Simulation summary

Q: What does r²SCAN with the coupling to phonons give for Nb2VC2 (space group C2/m)?
A: The Sommerfeld coefficient γ in r2SCAN is 6.42 mJ/(mol K²).

Q: What does r²SCAN with the coupling to phonons give for orthorhombic AlRh3Zr3 (space group Cmcm)?
A: The Sommerfeld coefficient γ in r2SCAN is 18.04 mJ/(mol K²).

Task: estimate the r²SCAN with the coupling to phonons result for orthorhombic Pd2Mg (space group Pnma).
Answer: Sommerfeld coefficient γ in r2SCAN 1.55 mJ/(mol K²)

Q: What does r²SCAN with the coupling to phonons give for orthorhombic Ga3Sc4Ge (space group Imm2)?
A: The Sommerfeld coefficient γ in r2SCAN is 22.08 mJ/(mol K²).